Simulation summary

calcium zinc arsenate hydroxide (space group P2_12_12_1), electrons by HSE06 + spin-orbit coupling => Seebeck coefficient at 900 K and a carrier concentration of 1e+18 cm⁻³ -524 μV/K, Seebeck coefficient at 900 K and a carrier concentration of 1e+19 cm⁻³ -327 μV/K, Seebeck coefficient at 900 K and a carrier concentration of 1e+20 cm⁻³ -148 μV/K
lead monoselenide (space group Cmcm), holes by r2SCAN + spin-orbit coupling (remark: The undoped crystal's own electrons and holes change the coefficient by 10 μV/K or more up to 10¹⁹ per cm³ at 900 K, and the second set's often at heavier doping and lower temperature too. Those values hang on the gap, and on giving electrons and holes the same relaxation time. r2SCAN usually makes a gap too narrow. HSE06 gives these bands a gap of 0.88 eV) => Seebeck coefficient at 900 K and a carrier concentration of 1e+18 cm⁻³ 192 μV/K, Seebeck coefficient at 900 K and a carrier concentration of 1e+19 cm⁻³ 443 μV/K, Seebeck coefficient at 900 K and a carrier concentration of 1e+20 cm⁻³ 275 μV/K, Seebeck coefficient at 900 K and a carrier concentration of 1e+21 cm⁻³ 129 μV/K
Ca6PtO8 (space group Fm-3m), holes by r2SCAN + spin-orbit coupling => Seebeck coefficient at 900 K and a carrier concentration of 1e+18 cm⁻³ 790 μV/K, Seebeck coefficient at 900 K and a carrier concentration of 1e+19 cm⁻³ 592 μV/K, Seebeck coefficient at 900 K and a carrier concentration of 1e+20 cm⁻³ 393 μV/K, Seebeck coefficient at 900 K and a carrier concentration of 1e+21 cm⁻³ 189 μV/K
CdO (space group Fm-3m), holes by r2SCAN + spin-orbit coupling (remark: The undoped crystal's own electrons and holes change the coefficient by 10 μV/K or more up to 10¹⁹ per cm³ at 300 K, up to 10²⁰ at 600 K and up to 10²¹ at 900 K, and the second set's often at heavier doping and lower temperature too. Those values, of which some even have their sign reversed, hang on the gap, and on giving electrons and holes the same relaxation time. r2SCAN usually makes a gap too narrow. HSE06 gives these bands a gap of 0.88 eV) => Seebeck coefficient at 900 K and a carrier concentration of 1e+18 cm⁻³ 1 μV/K, Seebeck coefficient at 900 K and a carrier concentration of 1e+19 cm⁻³ 16 μV/K, Seebeck coefficient at 900 K and a carrier concentration of 1e+20 cm⁻³ 163 μV/K, Seebeck coefficient at 900 K and a carrier concentration of 1e+21 cm⁻³ 276 μV/K
chalcopyrite GaAlN2, holes by HSE06 + spin-orbit coupling => Seebeck coefficient at 900 K and a carrier concentration of 1e+18 cm⁻³ 816 μV/K, Seebeck coefficient at 900 K and a carrier concentration of 1e+19 cm⁻³ 618 μV/K, Seebeck coefficient at 900 K and a carrier concentration of 1e+20 cm⁻³ 420 μV/K, Seebeck coefficient at 900 K and a carrier concentration of 1e+21 cm⁻³ 228 μV/K
AgMg2InS4 (space group I-42m), holes by HSE06 + spin-orbit coupling => Seebeck coefficient at 900 K and a carrier concentration of 1e+18 cm⁻³ 814 μV/K, Seebeck coefficient at 900 K and a carrier concentration of 1e+19 cm⁻³ 615 μV/K, Seebeck coefficient at 900 K and a carrier concentration of 1e+20 cm⁻³ 417 μV/K, Seebeck coefficient at 900 K and a carrier concentration of 1e+21 cm⁻³ 224 μV/K
cubic antiperovskite Ca3GeO (space group Pm-3m), electrons by HSE06 + spin-orbit coupling => Seebeck coefficient at 900 K and a carrier concentration of 1e+18 cm⁻³ -80 μV/K, Seebeck coefficient at 900 K and a carrier concentration of 1e+19 cm⁻³ -288 μV/K, Seebeck coefficient at 900 K and a carrier concentration of 1e+20 cm⁻³ -149 μV/K
K2CuVS4 (space group Fddd), holes by HSE06 + spin-orbit coupling => Seebeck coefficient at 900 K and a carrier concentration of 1e+18 cm⁻³ 787 μV/K, Seebeck coefficient at 900 K and a carrier concentration of 1e+19 cm⁻³ 588 μV/K, Seebeck coefficient at 900 K and a carrier concentration of 1e+20 cm⁻³ 390 μV/K, Seebeck coefficient at 900 K and a carrier concentration of 1e+21 cm⁻³ 196 μV/K